Simulation summary

According to rev-vdW-DF2, Bi substituting for Nb in trigonal HfNbTe4 [P-3m1] (substitution level 1/4) has a density of states within about 0.4 eV of the Fermi energy of 0.424 states/eV per atom.

According to PBEsol, Cu substituting for Ni (next to 8 Ni and 4 Ti) in tetragonal TiNi6Ge [P4/mmm] (substitution level 1/24) has a unit-cell edge length a of 3.562 angstrom, a unit cell dimension c of 7.025 angstrom, an avg. dopant–NN distance (12 neighbors) of 2.525 angstrom and a volume change per atom of 0.353 %.